[HSE] Tl2HgSiSe4 (I-42m): lowest optical phonon at the zone centre (negative if imaginary) = 14.02 cm⁻¹
[r²SCAN] Be3CdSe2Te2 (Fmm2): static dielectric constant = 9
[rVV10] Sb4S5 (#4), P = 3 GPa (remark: without LO-TO splitting): highest zone-center phonon frequency = 333 cm-1
[PET-OMat-S (machine-learned potential)] HfTiAu2 (P4mm), at 2.5 GPa: lowest optical phonon at the zone centre (negative if imaginary) = 96.13 cm⁻¹
[r²SCAN] CaZrN2 (R-3m), at 4 GPa (remark: without LO-TO splitting): highest zone-center phonon frequency = 630 cm-1
[GGA-PBEsol] full-Heusler TiCo2Ga, under biaxial strain of +4.5% in the (001) plane, other dimensions fixed: net magnetic moment = 0.3 μB/atom; vs experiment: unstrained TiCo2Ga (Fm-3m): saturation moment per atom 0.188 μB (at 4.2 or 5 K)
[r²SCAN+rVV10] MnNi2O6 (#162): mean electron effective mass = 1.10 m_e
[SevenNet-l3i5 (machine-learned potential)] palladium diselenide (PdSe2) (#205): formation energy = -0.2 eV/atom
[GGA-PBEsol] Ag2ZnPbSe4 (#82), at the lattice parameters of Ag2ZnPbS4: lowest optical phonon at the zone centre (negative if imaginary) = -42.85 cm⁻¹
[HSE] Cd2SeTe (#122), P = 0.5 GPa: theoretical smallest direct gap = 1.438 eV
[HSE] ScAlN2 (#141): theoretical band gap = 2.1 eV
[LDA (VWN)] Ga4N3P (#156): theoretical band gap = 0.0 eV
[HSE] KSc2NbO6 (#12): theoretical band gap = 4.9 eV
[ωB97X] SrHfN2 (#129), at the lattice parameters of SrTiN2: theoretical smallest direct gap = 6.999 eV
[r²SCAN] CsNa2RhCl6 (#148), P = 8 GPa: static dielectric constant = 5
[r²SCAN+rVV10] CaMnBrCl5 (#1): net magnetic moment = 0.4 μB/atom
[EAM (force field)] TaNi5 (#189), -3% [0001] uniaxial strain: energy relative to the unstrained cell = 7.038 meV/atom, uniaxial stress, positive in tension = -6.133 GPa
[PET-OMAD-S (machine-learned potential)] YTaAs (#139), (001) biaxial strain, ε = +1.5%: volume = 20 Å³/atom
[SCAN] Pb4SeS2Te (#47) (remark: doubtful: it includes the strain energy of another functional's geometry): formation energy = -0.5 eV/atom
[r²SCAN] Y2LaInO (#123), at the lattice parameters of Y2ScInO: mean distance to the nearest neighbour = 2.499 Å, mean distance from the La site to its 2 nearest neighbours = 2.211 Å
[HSE] LaTaO4 (Cmc21), -1.5% biaxial strain in the (100) plane: longest distance from La to its first shell of neighbours = 2.909 Å, strain normal to the (100) plane = 0.738 %
[PET-OMat-S (machine-learned potential)] VNbMo4 (#164) (remark: without LO-TO splitting): highest zone-center phonon frequency = 279 cm-1
[GGA-PBEsol] CuRhS2 (#164): highest zone-centre vibration of the computed cell = 336.5 cm⁻¹
[r²SCAN] Ga2AlNP2 (I-4m2), -1.5% uniaxial strain along [001]: volume = 17 Å³/atom